Computed values

Formula & Case & Method & Remark & Result \\
\hline
amorphous In-Ga-Zn oxide (In:Ga:Zn = 1:2:1) & Ga atom (neighbours O at 1.84, 1.84 and 1.86 Å; H at 1.66 Å; nearest metal In at 3.01 Å; 1.66 Å from the defect) at an O vacancy holding one H (charge +1; as H on metal; the missing O was bonded to 1 In, 1 Ga and 1 Zn; nearest metals Ga at 1.8 Å, In at 2.1 Å, Zn at 2.5 Å, Ga at 2.8 Å and Zn at 3.4 Å) & DFT (r2SCAN) & such values missed their lab check; a learned potential made the glass & gallium-71 quadrupolar coupling C_Q 13.3 MHz; asymmetry parameter η of the electric field gradient tensor 0.58 \\
amorphous ternary oxide containing gallium and zinc in a mole ratio of 1 to 2 & Ga atom (bonded to 4 O; to 5 O without the defect; 2.75 Å from the defect) at interstitial H (charge -1; as a hydroxyl; nearest metals Ga at 2.3 Å, Zn at 2.4 Å, Ga at 2.7 Å, Ga at 2.8 Å and Zn at 2.9 Å) & DFT (r2SCAN) & such values missed their lab check; a learned potential made the glass; metals trap two of the electrons, and in HSE06 such forms are almost never as stable as charge +1 & gallium-71 quadrupolar coupling C_Q -22.6 MHz; asymmetry parameter η of the electric field gradient tensor 0.39 \\
a-InGaZnO$_{4}$ obtained at a quenching rate of 3 K ps⁻¹ & Ga atom (bonded to 4 O; 2.96 Å from the defect) at an O vacancy (charge +2; the missing O was bonded to 2 In and 2 Ga; nearest metals Ga at 2.0 Å, Ga at 2.3 Å, In at 2.5 Å, In at 2.5 Å and Ga at 3.0 Å) & LAK on r²SCAN geometries & such values missed their lab check; a learned potential made the glass & gallium-71 quadrupolar coupling C_Q 15.7 MHz \\
amorphous InGaZnO_x (In/Ga/Zn molar ratio 3/1/2) & Ga atom (bonded to 4 O; 3.67 Å from the defect) at interstitial H (charge +1; as a hydroxyl; nearest metals Zn at 2.5 Å, In at 2.5 Å, Zn at 2.7 Å, In at 2.8 Å and Ga at 3.5 Å) & LAK on r²SCAN geometries & such values missed their lab check; a learned potential made the glass; includes a lasting rearrangement of the glass & gallium-71 quadrupolar coupling C_Q 12.7 MHz \\
amorphous ternary oxide containing indium and gallium in a mole ratio of 1 to 1 & Ga atom (bonded to 5 O; to 4 O without the defect; 3.61 Å from the defect) at interstitial H (charge -1; as H on metal; nearest metals In at 1.9 Å, In at 2.3 Å, In at 2.7 Å, In at 3.2 Å and Ga at 3.4 Å) & LAK on r²SCAN geometries & such values missed their lab check; a learned potential made the glass; usually not the lowest form at this charge & gallium-71 quadrupolar coupling C_Q 22.9 MHz \\
amorphous InGaZnO_x (In/Ga/Zn molar ratio 1/1/2) & Ga atom (bonded to 4 O; 3.59 Å from the defect) at an O vacancy holding one H (charge +1; as H on metal; the missing O was bonded to 2 In and 2 Zn; nearest metals Zn at 1.9 Å, In at 2.1 Å, In at 2.5 Å, Zn at 3.0 Å and Ga at 3.4 Å) & LAK on r²SCAN geometries & such values missed their lab check; a learned potential made the glass & gallium-71 quadrupolar coupling C_Q -10.5 MHz \\
amorphous Ga$_{2}$O$_{3}$ & Ga atom (bonded to 4 O; 2.65 Å from the defect) at an O vacancy holding one H (charge -1; as H on metal; the missing O was bonded to 3 Ga; nearest metals Ga at 1.6 Å, Ga at 1.6 Å, Ga at 2.1 Å, Ga at 3.3 Å and Ga at 3.4 Å) & DFT (r2SCAN) & such values missed their lab check; a learned potential made the glass; metals trap two of the electrons, and in HSE06 such forms are almost never as stable as charge +1 & gallium-71 quadrupolar coupling C_Q -12.6 MHz; asymmetry parameter η of the electric field gradient tensor 0.53 \\
amorphous In-Ga oxide (In:Ga = 1:2) & Ga atom (bonded to 5 O; 3.90 Å from the defect) at interstitial H (charge -1; as H on metal; nearest metals Ga at 1.5 Å, Ga at 2.2 Å, Ga at 2.8 Å, Ga at 3.1 Å and Ga at 3.7 Å) & HSE06 on r²SCAN geometries & such values missed their lab check; a learned potential made the glass; usually not the lowest form at this charge; includes a lasting rearrangement of the glass & gallium-71 quadrupolar coupling C_Q -20.9 MHz \\
amorphous In-Ga-Zn oxide (In:Ga:Zn = 1:3:2) & Ga atom (bonded to 4 O; 3.96 Å from the defect) at interstitial H (charge -1; as a hydroxyl; nearest metals Ga at 2.3 Å, Zn at 2.6 Å, Ga at 2.7 Å, Zn at 2.9 Å and Zn at 3.3 Å) & LAK on r²SCAN geometries & such values missed their lab check; a learned potential made the glass; metals trap two of the electrons, and in HSE06 such forms are almost never as stable as charge +1 & gallium-71 quadrupolar coupling C_Q 17.4 MHz \\
amorphous ternary oxide containing indium and gallium in a mole ratio of 2 to 1 & Ga atom (bonded to 5 O; 3.36 Å from the defect) at interstitial H (charge +1; as a hydroxyl; nearest metals In at 2.6 Å, In at 2.6 Å, In at 2.9 Å, In at 3.2 Å and Ga at 3.4 Å) & DFT (r2SCAN) & such values missed their lab check; a learned potential made the glass & gallium-71 quadrupolar coupling C_Q 8.7 MHz; asymmetry parameter η of the electric field gradient tensor 0.10 \\
amorphous InGaZnO_x (In/Ga/Zn molar ratio 2/1/1) & Ga atom (bonded to 4 O at 1.83 to 1.86 Å), defect-free, quenched sample 5 & HSE06 on r²SCAN geometries & such values missed their lab check; a learned potential made the glass & gallium-71 quadrupolar coupling C_Q 8.3 MHz \\
amorphous In-Ga-Zn oxide (In:Ga:Zn = 4:1:1) & Ga atom (bonded to 5 O; 3.77 Å from the defect) at an O vacancy holding one H (charge -1; as H on metal; the missing O was bonded to 4 In; nearest metals Ga at 1.7 Å, In at 1.7 Å, In at 1.8 Å, In at 3.2 Å and Zn at 3.6 Å) & HSE06 on r²SCAN geometries & such values missed their lab check; a learned potential made the glass; it may ionize in a larger cell; metals trap two of the electrons, and in HSE06 such forms are almost never as stable as charge +1 & gallium-71 quadrupolar coupling C_Q -15.6 MHz \\